Simulation summary

According to r²SCAN, CsSc2SbTe2(01-11) [P-3m1, #164] (remark: perhaps lowered by a distortion) has a surface energy per unit area of 0.42 J/m2. At the r²SCAN level, perovskite-type RbTaO3(211) shows a surface energy per unit area of 0.74 J/m2. According to r²SCAN+rVV10, LiCa2YMg2S6(131) [C2/m, #12] has a surface energy per unit area of 0.60 J/m2. According to r²SCAN+rVV10, LiSn2Te3(01-13) [P-3m1, #164] has a surface energy per unit area of 0.38 J/m2. According to r²SCAN, the (101) surface of TbRu2P [Pnma] has a surface energy per unit area of 1.57 J/m2. According to r²SCAN, Mg2CdSe3(10-11) [P-3m1, #164] has a surface energy per unit area of 0.47 J/m2. At the r²SCAN level, tetragonal Fe2B(321) [I4/mcm, #140] shows a surface energy per unit area of 2.89 J/m2. At the r²SCAN level, BaPbS4(20-3) [C2, #5] shows a surface energy per unit area of 0.29 J/m2.